According to DFT-PBE, ZrCl3 (space group P63/mcm) (wavelength: 633, thickness: 10) has a yellowness b* of 23, a chroma C* of 37, a share of sunlight that a flat surface absorbs of 73 %, a share of daylight that a film 10 nm thick passes of 98 % and a width of the hyperbolic range of photon energy of 1.81 eV. At the r2SCAN+rVV10 level, In2MgTe3 (space group I4/mmm) (wavelength: 700, thickness: 10) shows a yellowness b* of -1, a chroma C* of 4, a share of sunlight that a flat surface absorbs of 50 %, a transmittance of daylight through a film 10 nm thick of 29 %, a width of the hyperbolic range of photon energy of 0.60 eV and a contrast of the reflectance between polarisations at 700 nm of 32 points. At the DFT-PBEsol level, Ir2KP2 (space group I4/mmm) (wavelength: 633, thickness: 10) shows a yellowness b* of -5, a chroma C* of 5, a share of sunlight that a flat surface absorbs of 61 %, a share of daylight that a film 10 nm thick passes of 39 % and a width of the hyperbolic range of photon energy of 0.31 eV. At the DFT-r2SCAN level, Cu2KS2 (space group Imm2) (wavelength: 633, thickness: 10) shows a yellowness b* of 45, a chroma C* of 62, a share of sunlight that a flat surface absorbs of 60 %, a share of daylight that a film 10 nm thick passes of 96 % and a width of the hyperbolic range of photon energy of 1.90 eV. According to DFT-PBEsol, HfSc2Se4 (space group Cmmm) (wavelength: 633, thickness: 200) has a yellowness b* of -4, a chroma C* of 6, a share of sunlight that a flat surface absorbs of 60 %, a transmittance of daylight through a film 200 nm thick of 0.0 %, a width of the hyperbolic range of photon energy of 0.00 eV and a contrast of the reflectance between polarisations at 633 nm of 4 points. At the DFT-PBEsol level, CaMgZn (space group Pnma) (wavelength: 350, thickness: 10) shows a yellowness b* of 7, a chroma C* of 7, a share of sunlight that a flat surface absorbs of 22 %, a transmittance of daylight through a film 10 nm thick of 42 %, a width of the hyperbolic range of photon energy of 0.00 eV and a contrast of the reflectance between polarisations at 350 nm of 4 points. According to DFT-PBEsol, CaMgPd2 (space group Fm-3m) (wavelength: 633, thickness: 10) has a yellowness b* of 8, a chroma C* of 9, a share of sunlight that a flat surface absorbs of 28 %, a transmittance of daylight through a film 10 nm thick of 45 %, a width of the hyperbolic range of photon energy of 0.00 eV and a contrast of the reflectance between polarisations at 633 nm of 1 points. At the DFT-r2SCAN level, Nb3RbS6 (space group P-3m1) (wavelength: 555, thickness: 200) shows a yellowness b* of -10, a chroma C* of 10, a share of sunlight that a flat surface absorbs of 72 %, a transmittance of daylight through a film 200 nm thick of 11 %, a width of the hyperbolic range of photon energy of 0.69 eV and a contrast of the reflectance between polarisations at 555 nm of 7 points. At the DFT-r2SCAN level, Li8AlN (space group P3m1) (wavelength: 800, thickness: 10) shows a yellowness b* of 5, a chroma C* of 6, a share of sunlight that a flat surface absorbs of 7 %, a transmittance of daylight through a film 10 nm thick of 82 %, a width of the hyperbolic range of photon energy of 0.00 eV and a contrast of the reflectance between polarisations at 800 nm of 1 points. At the DFT-PBEsol level, IrO4Pt (space group Fdd2) (wavelength: 633, thickness: 200) shows a yellowness b* of 2, a chroma C* of 5, a share of sunlight that a flat surface absorbs of 63 %, a transmittance of daylight through a film 200 nm thick of 0.0 %, a width of the hyperbolic range of photon energy of 0.00 eV and a contrast of the reflectance between polarisations at 633 nm of 5 points. According to DFT-PBEsol, PdCu4Ga2 (space group R-3m) (wavelength: 800, thickness: 10) has a yellowness b* of 9, a chroma C* of 13, a share of sunlight that a flat surface absorbs of 26 %, a transmittance of daylight through a film 10 nm thick of 46 %, a width of the hyperbolic range of photon energy of 0.00 eV and a contrast of the reflectance between polarisations at 800 nm of 13 points. At the DFT-PBEsol level, B2Na3Pt4 (space group Amm2) (wavelength: 633, thickness: 10) shows a yellowness b* of -10, a chroma C* of 10, a share of sunlight that a flat surface absorbs of 64 %, a transmittance of daylight through a film 10 nm thick of 51 %, a width of the hyperbolic range of photon energy of 0.22 eV and a contrast of the reflectance between polarisations at 633 nm of 20 points. According to r2SCAN+rVV10, Ca3In2N3Sr2 (space group Cmmm) (wavelength: 1064, thickness: 10) has a yellowness b* of -1, a chroma C* of 1, a share of sunlight that a flat surface absorbs of 57 %, a transmittance of daylight through a film 10 nm thick of 51 %, a width of the hyperbolic range of photon energy of 0.20 eV and a contrast of the reflectance between polarisations at 1064 nm of 43 points. At the DFT-PBEsol level, CHf4N3 (space group R-3m) (wavelength: 800, thickness: 10) shows a yellowness b* of 46, a chroma C* of 46, a share of sunlight that a flat surface absorbs of 23 %, a transmittance of daylight through a film 10 nm thick of 71 %, a width of the hyperbolic range of photon energy of 0.00 eV and a contrast of the reflectance between polarisations at 800 nm of 2 points. At the DFT-PBEsol level, P2TeZr3 (space group P63/mmc) (wavelength: 633, thickness: 10) shows a yellowness b* of 14, a chroma C* of 16, a share of sunlight that a flat surface absorbs of 38 %, a transmittance of daylight through a film 10 nm thick of 38 %, a width of the hyperbolic range of photon energy of 0.00 eV and a contrast of the reflectance between polarisations at 633 nm of 6 points. According to DFT-PBE, F2NSc2 (space group P-3m1) (wavelength: 633, thickness: 10) has a yellowness b* of -2, a chroma C* of 18, a share of sunlight that a flat surface absorbs of 52 %, a transmittance of daylight through a film 10 nm thick of 69 %, a width of the hyperbolic range of photon energy of 1.68 eV and a contrast of the reflectance between polarisations at 633 nm of 26 points.